Calculated properties

AlLiK2P2 (Ibam), Mg atom occupying an Al lattice site by r²SCAN with HSE06 band edges (remark: further charges may be stable) -> unpaired-electron count n_unp at a net charge of 0 1, unpaired-electron count n_unp at a net charge of -1 0.00
trilithium heptaphosphide (Li3P7) (P2_12_12_1), hole trapped by its own lattice distortion by DFT (r2SCAN) (remark: no self-trapped carrier was found) -> trapping energy E_trap 0.00 eV
RhZr (Cmcm), (021)-oriented surface, top layer RhZr, then Zr by DFT (r2SCAN) -> γ_surf 2.11 J/m^2
NaNO (P21/c), C on O's site, site 4e at 0.27 0.55 0.18, in equilibrium with the phases into which the crystal would decompose by r²SCAN with HSE06 band edges -> defect formation energy ΔH_D,q (q = +2, E_F = E_V) 5.97 eV, defect formation energy ΔH_D,q (q = +1, E_F = E_V) 6.27 eV, defect formation energy ΔH_D,q (q = 0, E_F = E_V) 7.61 eV, defect formation energy ΔH_D,q (q = -1, E_F = E_V) 11.38 eV, defect formation energy ΔH_D,q (q = -2, E_F = E_V) 16.51 eV
Nb4CrSi3 (I4/mcm), (101) surface, ending in Nb over Si by DFT (r2SCAN) -> work function Φ 4.05 eV
SrCuO2(O2) (P-1), (100) surface, ending in O over O, O and Sr, from the bulk band edges by hybrid DFT (HSE06) -> E_vac − E_CBM 3.88 eV
scandium sesquitelluride (Sc2Te3) (Fddd), neutral Te vacancy, site 32h at 0.12 0.37 0.54, Te-rich by r²SCAN+rVV10 -> unrelaxed defect formation energy 3.68 eV, ΔM_net 0.0 μB
MgB2C2 (Cmce), B and Mg on each other's sites, charge: 0 by DFT (r2SCAN) (remark: ends as another defect, in which an exchanged atom lies far from the site that it was given) -> site-exchange energy for two neighboring atoms 5.36 eV
Ga3InN4 (P3m1), H interstitial by DD-RSH-CAM -> (+/0) charge transition level above the VBM 2.07 eV, (+/0) charge transition level below the CBM 0.02 eV
C2H4O6P2Sn2 (P2_1/c), (010)-oriented surface, top layer O, then O and Sn, from the bulk band edges by hybrid DFT (HSE06) -> E_vac − E_CBM 1.12 eV
ZnCd4S5 (R3m), H interstitial by r²SCAN with HSE06 band edges -> (+/-) charge transition level above the VBM 1.79 eV, (+/-) charge transition level below the CBM 0.40 eV
4H-carborundum, Cl atom occupying a C lattice site adjacent to a C vacancy by hybrid DFT (HSE06) (remark: Cl_C–v_C(+1) has rearranged away from the named sites) -> total magnetic moment in charge state +1 0 μB
In0.1Y0.9TaO4 (P2/c), random solid solution by DFT (r2SCAN) -> avg. NN spacing (Y–O) 2.38 Å, avg. NN spacing (In–O) 2.39 Å
2H-molybdenum(IV) telluride, F atom occupying a Te lattice site by r²SCAN+rVV10 with HSE06 band edges -> FWHM at 300 K of the luminescence from hole capture by a centre of charge 0 0.33 eV
GaAu3Ca (Pa-3), (111)-oriented surface, top layer 3 Au, then 3 Ga by DFT (r2SCAN) -> outward shift δz of outer Au atoms with respect to mid-slab -0.32 Å
Sr2Cr0.5Al0.5TaO6 (Fm-3m), random solid solution by r²SCAN+U (remark: The cell didn't keep the structure that is given, since the atoms of one kind of site moved 0.14 Å together, so its values are those of a distorted form) -> average sphere-integrated spin moment magnitude per Cr atom 2.36 μB